{"formula": "anti-bixbyite magnesium arsenide", "xc": "r²SCAN", "average on-site force constant of Mg [N/m]": 82, "average on-site force constant of As [N/m]": 122}
{"formula": "CaIn2Se4", "sg": "Cccm", "xc": "r²SCAN+rVV10", "average on-site force constant of Ca [N/m]": 40, "average on-site force constant of In [N/m]": 142, "average on-site force constant of Se [N/m]": 104}
{"formula": "soddyite (U₂SiO₈·2H₂O)", "xc": "r²SCAN", "average on-site force constant of U [N/m]": 754, "average on-site force constant of H [N/m]": 273, "average on-site force constant of Si [N/m]": 688, "average on-site force constant of O [N/m]": 328}
{"formula": "FrGeCl₃", "sg": "No. 160", "xc": "r²SCAN+rVV10", "average on-site force constant of Fr [N/m]": 18, "average on-site force constant of Ge [N/m]": 115, "average on-site force constant of Cl [N/m]": 48}
{"formula": "Cr₂MnNiO₆", "sg": "No. 146", "xc": "r²SCAN+U", "average on-site force constant of Ni [N/m]": 208, "average on-site force constant of Mn [N/m]": 455, "average on-site force constant of Cr [N/m]": 365, "average on-site force constant of O [N/m]": 243}
{"formula": "CrPb₂F₇", "sg": "No. 14", "xc": "r²SCAN+U", "average on-site force constant of Pb [N/m]": 98, "average on-site force constant of Cr [N/m]": 451, "average on-site force constant of F [N/m]": 100}
{"formula": "Pb₂CuB₂O₆", "sg": "No. 14", "xc": "r²SCAN", "average on-site force constant of Pb [N/m]": 101, "average on-site force constant of Cu [N/m]": 234, "average on-site force constant of B [N/m]": 590, "average on-site force constant of O [N/m]": 292}
{"formula": "ζ-Ti₄N₃", "xc": "r²SCAN", "average on-site force constant of Ti [N/m]": 223, "average on-site force constant of N [N/m]": 244}
{"formula": "tantalum monoboride", "sg": "No. 63", "xc": "r²SCAN", "average on-site force constant of Ta [N/m]": 361, "average on-site force constant of B [N/m]": 216}
{"formula": "2H-silver gallium oxide", "sg": "No. 194", "xc": "r²SCAN", "average on-site force constant of Ag [N/m]": 142, "average on-site force constant of Ga [N/m]": 269, "average on-site force constant of O [N/m]": 222}
{"formula": "C8H24As6BiN2RbS12", "sg": "R-3", "xc": "r²SCAN+rVV10", "average on-site force constant of S [N/m]": 112}
{"formula": "CrNbSi", "sg": "No. 189", "xc": "r²SCAN", "average on-site force constant of Nb [N/m]": 193, "average on-site force constant of Cr [N/m]": 188, "average on-site force constant of Si [N/m]": 218}
{"formula": "barium bromoiodide", "sg": "No. 62", "xc": "r²SCAN+rVV10", "average on-site force constant of Ba [N/m]": 56, "average on-site force constant of I [N/m]": 37, "average on-site force constant of Br [N/m]": 50}
{"formula": "titanium arsenide", "sg": "No. 194", "xc": "r²SCAN", "average on-site force constant of Ti [N/m]": 147, "average on-site force constant of As [N/m]": 183}
{"formula": "CaIn2As2", "sg": "R-3m", "xc": "r²SCAN+rVV10", "average on-site force constant of Ca [N/m]": 64, "average on-site force constant of In [N/m]": 112, "average on-site force constant of As [N/m]": 116}
{"formula": "CaPtGa2", "sg": "Cmcm", "xc": "r²SCAN", "average on-site force constant of Ca [N/m]": 78, "average on-site force constant of Pt [N/m]": 128, "average on-site force constant of Ga [N/m]": 91}
{"formula": "lithium disilicate", "sg": "No. 60", "xc": "r²SCAN", "average on-site force constant of Li [N/m]": 74, "average on-site force constant of Si [N/m]": 771, "average on-site force constant of O [N/m]": 358}
{"formula": "MgGa2O4", "sg": "P4122", "xc": "r²SCAN", "average on-site force constant of Mg [N/m]": 212, "average on-site force constant of Ga [N/m]": 312, "average on-site force constant of O [N/m]": 243}
{"formula": "Ba₂Ge₂Se₅", "sg": "No. 62", "xc": "r²SCAN+rVV10", "average on-site force constant of Ba [N/m]": 58, "average on-site force constant of Ge [N/m]": 159, "average on-site force constant of Se [N/m]": 94}
{"formula": "niobium dioxide", "sg": "No. 14", "xc": "r²SCAN", "average on-site force constant of Nb [N/m]": 355, "average on-site force constant of O [N/m]": 198}
{"formula": "L12 trinickel silicide", "xc": "r²SCAN", "average on-site force constant of Ni [N/m]": 185, "average on-site force constant of Si [N/m]": 131}
{"formula": "Y₄O₄S₃", "sg": "No. 38", "xc": "r²SCAN", "average on-site force constant of Y [N/m]": 217, "average on-site force constant of O [N/m]": 186, "average on-site force constant of S [N/m]": 108}
{"formula": "GaLi₃Cs₂O₄", "sg": "No. 72", "xc": "r²SCAN", "average on-site force constant of Cs [N/m]": 53, "average on-site force constant of Li [N/m]": 80, "average on-site force constant of Ga [N/m]": 364, "average on-site force constant of O [N/m]": 150}
{"formula": "ilmenite-type lithium tantalate", "xc": "r²SCAN", "average on-site force constant of Li [N/m]": 31, "average on-site force constant of Ta [N/m]": 585, "average on-site force constant of O [N/m]": 239}
{"formula": "Sn₂Ca₆NF", "sg": "No. 225", "xc": "r²SCAN", "average on-site force constant of Ca [N/m]": 84, "average on-site force constant of Sn [N/m]": 66, "average on-site force constant of N [N/m]": 147, "average on-site force constant of F [N/m]": 45}
{"formula": "MnV2Se4", "sg": "C2/m", "xc": "r²SCAN", "average on-site force constant of Mn [N/m]": 68, "average on-site force constant of V [N/m]": 156, "average on-site force constant of Se [N/m]": 121}
{"formula": "C₆H₁₆Br₄Cu₂N₂", "sg": "No. 14", "xc": "r²SCAN+rVV10", "average on-site force constant of N [N/m]": 903, "average on-site force constant of H [N/m]": 233, "average on-site force constant of Cu [N/m]": 37, "average on-site force constant of C [N/m]": 830, "average on-site force constant of Br [N/m]": 55}
{"formula": "CsTl2MnCl5", "sg": "I4/mcm", "xc": "r²SCAN+U+rVV10", "average on-site force constant of Cs [N/m]": 32, "average on-site force constant of Tl [N/m]": 25, "average on-site force constant of Mn [N/m]": 131, "average on-site force constant of Cl [N/m]": 49}
{"formula": "Nd₃WO₉B", "sg": "No. 173", "xc": "r²SCAN", "average on-site force constant of Nd [N/m]": 214, "average on-site force constant of W [N/m]": 668, "average on-site force constant of B [N/m]": 633, "average on-site force constant of O [N/m]": 248}
{"formula": "Pt2In14Ga3O8F15", "sg": "R-3", "xc": "r²SCAN", "average on-site force constant of Pt [N/m]": 308, "average on-site force constant of In [N/m]": 159, "average on-site force constant of Ga [N/m]": 343, "average on-site force constant of O [N/m]": 191, "average on-site force constant of F [N/m]": 94}
{"formula": "aluminum selenide", "sg": "No. 44", "xc": "r²SCAN+rVV10", "average on-site force constant of Al [N/m]": 175, "average on-site force constant of Se [N/m]": 138}
{"formula": "monazite lanthanum phosphate", "xc": "r²SCAN", "average on-site force constant of La [N/m]": 185, "average on-site force constant of P [N/m]": 1004, "average on-site force constant of O [N/m]": 324}